Computed values

Al-doped ferroelectric orthorhombic ZrO2 (Pca2_1, 12.5% of cation sites) with charge-compensating vacancies on 3.12% of the O sites and the dopants successively filling adjacent cation planes perpendicular to the a axis, fully relaxed Zr28Al4O62 supercell | PBEsol (remark: the polar phase is strongly distorted; linear only in small fields) | mean static dielectric constant at fixed strain 36.6 | low-frequency dielectric constant along [100], the long axis, at constant strain 21.2 | static dielectric constant along b at fixed strain 32.3 | static dielectric constant parallel to the polarization axis c at constant strain 56.2
clean Ru(0001), tricarbonyl(trimethylenemethane)ruthenium adsorbed on a full inhibitor layer of methanesulfonic acid (bound by MeSO3H → CH3SO3* + ½ H2; 5.7 per nm²), A = 1.57 nm² per cell | r2SCAN+rVV10 (remark: not checked against measurements) | ΔE_ads for the molecularly adsorbed state (negative = stable) -0.41 eV